First-principles data

bare (010) β-Ga<sub>2</sub>O<sub>3</sub>, F atom (bonded to Ga of the surface) of reacted hexafluorobutadiene (split into F (on Ga) and C4F5 (on Ga and O)), coverage 0.73 per nm² | r²SCAN ΔSCF on r²SCAN+rVV10 geometries (remark: not checked against measurements; the surface is metastable, as it has a lower form; other products may be lower) | core-level F 1s binding-energy shift (relative to F bonded to C in gaseous C4F6, F-C 1.31 Å) -4.90 eV | initial-state part of the F 1s shift (relative to F bonded to C in gaseous C4F6, F-C 1.31 Å) -3.20 eV | final-state (screening) part of the F 1s shift (relative to F bonded to C in gaseous C4F6, F-C 1.31 Å) -1.70 eV
adsorbate-free (100) surface of Si<sub>0.5</sub>Ge<sub>0.5</sub> with p(2×2)-ordered tilted dimers, F atom (bonded to Si of the surface; F-surface Si 1.61 Å) of reacted ClF3 (split into Cl (on Ge) and 3 × F (on Si)), coverage 0.82 per nm² | r²SCAN ΔSCF on r²SCAN+rVV10 geometries (remark: not checked against measurements; one random arrangement of the alloy; other products may be lower) | core-level F 1s binding-energy shift (relative to F bonded to Cl in gaseous ClF3, a mean over 3 such atoms) -3.28 eV | initial-state part of the F 1s shift (relative to F bonded to Cl in gaseous ClF3, a mean over 3 such atoms) -1.74 eV | final-state (screening) part of the F 1s shift (relative to F bonded to Cl in gaseous ClF3, a mean over 3 such atoms) -1.54 eV
fluorinated m-HfO<sub>2</sub>(001) with 7.6 bridging F/nm², F atom (bonded to Cl, and to Hf of the surface) of intact adsorbed ClF3, coverage 0.95 per nm² | PBEsol ΔSCF on r²SCAN+rVV10 geometries (remark: not checked against measurements; one of several forms of this termination; the surface is metastable, as it has a lower form; at best metastable, as a reacted form is lower; less sure, as electrons probably drifted into a level that the hole pulls down) | core-level F 1s binding-energy shift (relative to F bonded to Cl in gaseous ClF3, 1.71 Å from its heavy neighbour) -0.85 eV
HfZrO<sub>4</sub> (space group Pc), F<sub>O</sub>-Y<sub>Zr</sub> pair, polar orthorhombic phase, Hf and Zr in alternate (001) planes, charge 0, on the O site with 2 Zr at 2.04 to 2.16 Å and 1 Hf at 2.13 Å, atom: F with 1 Hf at 2.17 Å, 1 Y at 2.20 Å, 1 Zr at 2.26 Å and 6 O at 2.41 to 2.79 Å, part of the defect | HSE06 ΔSCF on r²SCAN geometries (remark: such values missed their lab check, which had only other elements) | core-level F 1s binding-energy shift (relative to F on O's site at charge +1) -0.14 eV
fully NH-covered TiN(111), with NH on the N sites that continue the bulk lattice, F atom (in F4S, which has no bond to the surface; bonded to S; accepting an H bond from N; one of 2 alike) of reacted SF6 (split into F4S (with no bond to the surface) and 2 × F (on Ti)), coverage 1.08 per nm² | PBEsol ΔSCF on r²SCAN+rVV10 geometries (remark: not checked against measurements; an idealized termination; other products may be lower; a charge-transfer final state, so the main line may lie higher) | core-level F 1s binding-energy shift (relative to F bonded to S in gaseous SF6, after adding the adsorbate-free surface's work function) -6.89 eV
(101) face of alpha-cristobalite SiO<sub>2</sub> carrying 4.9 hydroxyls per square nanometre as single silanols, F atom (bonded to Si of the surface) of reacted ClF3 (split into ClF2HO (with OH from the slab, with no bond to the surface) and F (on Si)), coverage 0.61 per nm² | HSE06 ΔSCF on r²SCAN+rVV10 geometries (remark: not checked against measurements; other products may be lower) | core-level F 1s binding-energy shift (relative to F bonded to Cl in gaseous ClF3, a mean over 3 such atoms) -0.61 eV
hydroxylated monoclinic ZrO2(-111), with 4.5 bridging OH per nm², F atom (bonded to Zr of the surface) of intact adsorbed ClF3, coverage 0.75 per nm² | r²SCAN ΔSCF on r²SCAN+rVV10 geometries (remark: not checked against measurements; at best metastable, as a reacted form is lower) | core-level F 1s binding-energy shift (relative to F bonded to Cl in gaseous ClF3, 1.71 Å from its heavy neighbour) -3.57 eV | initial-state part of the F 1s shift (relative to F bonded to Cl in gaseous ClF3, 1.71 Å from its heavy neighbour) -1.55 eV | final-state (screening) part of the F 1s shift (relative to F bonded to Cl in gaseous ClF3, 1.71 Å from its heavy neighbour) -2.02 eV
bare amorphous Al<sub>2</sub>O<sub>3</sub> substrate, F atom (bonded to W; one of 4 alike) of intact adsorbed WF6, coverage 0.90 per nm² | r²SCAN ΔSCF on r²SCAN+rVV10 geometries (remark: not checked against measurements; one small patch, and a learned potential made the glass; partly dissociated, with a bond stretched by over 18%; at best metastable, as a reacted form is lower; less sure, as electrons probably drifted into a level that the hole pulls down) | core-level F 1s binding-energy shift (relative to F bonded to W in gaseous WF6) -1.69 eV | final-state (screening) part of the F 1s shift (relative to F bonded to W in gaseous WF6) -0.99 eV